Calculated properties

compound	space group	system	method	remark	barrier to splitting adsorbed H2O by a learned potential, which relaxed the structures [eV]	transition-state energy for splitting H2O by a learned potential, which relaxed the structures [eV]
BaNb7O9 (001) surface	P4/mmm	-	PET-MAD, on structures that it relaxed and DFT didn't	on the BaO side of (001), O next to Ba, H to Ba and O	0.04	-0.84
ScZr6N8	Fm-3m	(100) surface	PET-MAD, on structures that it relaxed and DFT didn't	on the ScZr2N4 side of (100), O next to Zr, H to N and Zr	0.01	-1.09
TiIn (101) surface	P4/mmm	-	PET-MAD, on structures that it relaxed and DFT didn't	on (101), O next to Ti, H to In and Ti	0.62	-0.192
VWAsP (101) surface	Pmn21	-	PET-MAD, on structures that it relaxed and DFT didn't	on the As side of (101), O next to V and W, H to As and V	0.65	-0.215